{"compound": "SiO2(101) (α-cristobalite, 4.9 single silanols/nm²)", "system": "band of the Mo-C stretch of CH3 bonded to Mo (one mode per cell) at the reacting site after the step O-MoCl4* + AlMe3 → O-MoMeCl3* + AlMe2Cl (earlier: MoCl5 binds at O-H and loses Cl as HCl), A_cell = 1.6 nm²", "method": "rev-vdW-DF2", "remark": "such values missed their lab check in r2SCAN+rVV10; the product may have lower forms", "harmonic wavenumber [cm-1]": 501}